First-principles data

formula	case	theory	remark	thermochemical threshold energy at 0 K [eV]
the gas-phase dissociative electron attachment e⁻ + GeH3(NH2) → GeH3 + NH2⁻	-	PBE0-D3(BJ)//ωB97X-D3(BJ)	not checked against measurements	2.89
the gas-phase dissociative ionization e⁻ + SiF3(NMe2) → SiF3⁺ + NMe2 + 2 e⁻	-	CCSD(T)//ωB97X-D3(BJ)	not checked against measurements	13.67
gas-phase dissociative ionization e⁻ + Ni(CO)2(PMe3) → Ni(CO)(PMe3)⁺ + CO + 2 e⁻	-	r²SCAN-D4//ωB97X-D3(BJ)	not checked against measurements; the double hybrid and the other functionals disagree	8.57
gas-phase ion-pair formation e⁻ + TiCp(NH2) → Ti(NH2)⁺ + Cp⁻ + e⁻	-	CCSD(T)//ωB97X-D3(BJ)	not checked against measurements	9.16
reaction SiS2(g) + e⁻ → SiS⁺(g) + S(g) + 2e⁻	-	CCSD(T)//ωB97X-D3(BJ)	not checked against measurements	13.71
reaction InHCl2(g) + e⁻ → InCl2⁺(g) + H(g) + 2e⁻	-	r²SCAN-D4//ωB97X-D3(BJ)	not checked against measurements	10.97
the gas-phase dissociative ionization e⁻ + H3PO3 → HOPHO⁺ + OH + 2 e⁻	parent molecule: phosphonic acid	CCSD(T)//ωB97X-D3(BJ)	not checked against measurements	13.34
gas-phase ion-pair formation e⁻ + ZnHPh → ZnPh⁺ + H⁻ + e⁻	-	PBE0-D3(BJ)//ωB97X-D3(BJ)	not checked against measurements	9.73
gas-phase dissociative electron attachment e⁻ + Sb(iPr)Cl2 → SbCl2⁻ + iPr	-	CCSD(T)//ωB97X-D3(BJ)	not checked against measurements; a ground state's spin is unsure	0.44
gas-phase dissociative ionization e⁻ + Mg(vinyl)Cl → Mg(vinyl)⁺ + Cl + 2 e⁻	-	B2GP-PLYP-D3(BJ)//ωB97X-D3(BJ)	not checked against measurements	11.50
the gas-phase ion-pair formation e⁻ + SnH(SiH3) → Sn(SiH3)⁺ + H⁻ + e⁻	-	ωB97M-V//ωB97X-D3(BJ)	not checked against measurements	8.90
gas-phase dissociative ionization e⁻ + InMe2(OSiH3) → InMe2⁺ + SiH3O + 2 e⁻	-	ωB97M-V//ωB97X-D3(BJ)	not checked against measurements	10.10
the gas-phase dissociative ionization e⁻ + GaMe2(AsH3) → GaMe2 + AsH3⁺ + 2 e⁻	-	B2GP-PLYP-D3(BJ)//ωB97X-D3(BJ)	not checked against measurements	9.90
gas-phase EI fragmentation pathway NbF2Cl2 + e⁻ → NbF2Cl + Cl⁺ + 2e⁻	-	B2GP-PLYP-D3(BJ)//ωB97X-D3(BJ)	not checked against measurements	17.00
gas-phase dissociative ionization e⁻ + Te(iPr) → Te + iPr⁺ + 2 e⁻	-	PBE0-D3(BJ)//ωB97X-D3(BJ)	not checked against measurements; a structure keeps a stray imaginary mode	9.43
the gas-phase dissociative ionization e⁻ + SiF2(OSiMe3) → SiF2 + OSiMe3⁺ (rearranged) + 2 e⁻	-	r²SCAN-D4//ωB97X-D3(BJ)	not checked against measurements	9.99
electron-impact fragmentation of ReOCl gas into the cation ReCl⁺ and the atomic anion O⁻	-	B2GP-PLYP-D3(BJ)//ωB97X-D3(BJ)	not checked against measurements; includes a large, rough spin-orbit shift	13.41
the gas-phase ion-pair formation e⁻ + Mn(CO)2 → Mn(CO)⁻ + CO⁺ + e⁻	-	PBE0-D3(BJ)//ωB97X-D3(BJ)	not checked against measurements	14.50
the gas-phase dissociative electron attachment e⁻ + SiMe3(NHtBu) → SiMe3⁻ + NHtBu	-	r²SCAN-D4//ωB97X-D3(BJ)	not checked against measurements	3.33
the gas-phase dissociative ionization e⁻ + GaMe2(OAc) → GaMe(OAc) + CH3⁺ + 2 e⁻	-	r²SCAN-D4//ωB97X-D3(BJ)	not checked against measurements	13.22
electron-impact fragmentation of CBr2I gas into the cation CBr2⁺ and the atomic anion I⁻	-	r²SCAN-D4//ωB97X-D3(BJ)	not checked against measurements	7.42
gas-phase dissociative ionization e⁻ + GaMe(nPr) → GaMe⁺ + nPr + 2 e⁻	-	B2GP-PLYP-D3(BJ)//ωB97X-D3(BJ)	not checked against measurements	8.99
the gas-phase dissociative electron attachment e⁻ + HfHF → HfH + F⁻	-	CCSD(T)//ωB97X-D3(BJ)	not checked against measurements	3.43
gas-phase ion-pair formation e⁻ + GaHEt2 → GaHEt⁺ + C2H5⁻ + e⁻	-	PBE0-D3(BJ)//ωB97X-D3(BJ)	not checked against measurements	9.58
gas-phase ion-pair formation e⁻ + BMeI2 → BI2⁺ + CH3⁻ + e⁻	-	ωB97M-V//ωB97X-D3(BJ)	not checked against measurements	11.17
e + Co(SiH3)(CO)2 → CO + Co(SiH3)(CO)+ + 2e (dissociative ionization, gas phase)	-	PBE0-D3(BJ)//ωB97X-D3(BJ)	not checked against measurements; a ground state's spin is unsure	8.60
gas-phase PH3⁺ formation via e⁻ + SiH2(PH3) → SiH2 + PH3⁺ + 2e⁻	-	CCSD(T)//ωB97X-D3(BJ)	not checked against measurements	10.75
gas-phase dissociative electron attachment e⁻ + SnH3(OSiMe3) → SnH3 + OSiMe3⁻	-	B2GP-PLYP-D3(BJ)//ωB97X-D3(BJ)	not checked against measurements	1.20
gas-phase DEA reaction Hf(O)H + e⁻ → HfO + H⁻	-	PBE0-D3(BJ)//ωB97X-D3(BJ)	not checked against measurements	1.74
gas-phase dissociative ionization e⁻ + PdH(acac) → Pd(acac) + H⁺ + 2 e⁻	acac: acetylacetonato	ωB97M-V//ωB97X-D3(BJ)	not checked against measurements	15.62
gas-phase dissociative ionization e⁻ + GaHMe2 → GaMe2 + H⁺ + 2 e⁻	-	B2GP-PLYP-D3(BJ)//ωB97X-D3(BJ)	not checked against measurements	16.93
electron-induced heterolytic cleavage SnH2(SiH3) → SnH(SiH3)⁺ + H⁻ with isomerization of the cation in the gas phase	-	PBE0-D3(BJ)//ωB97X-D3(BJ)	not checked against measurements	8.92